{"compound": "Si(100)-(2×1) with coadsorbed NH2 and H (one pair per dimer, all NH2 along one edge of the dimer row)", "system": "band of the symmetric N-H stretch of NH2 bonded to Hf and Si (one mode per cell) at the reacting site after the step N-H* + HfCl4 → N-HfCl3* + HCl, 1.2 nm² cell", "method": "GGA-PBEsol", "remark": "the product may have lower forms", "mean bond distance of the stretching bonds [angstrom]": 1.030}